Simulation summary

Formula & Symmetry & Functional & Shortest bond length from W to its first coordination sphere [Å] & Distance from W to its farthest first-shell neighbor [Å] \\
\hline
ordered W₀.₃₇₅Mo₀.₆₂₅N & C2/m & DFT-r2SCAN & 2.153 & 2.191 \\
ordered WS₁.₅Se₀.₅ & Cm & PBE+D3(BJ) & 2.403 & 2.532 \\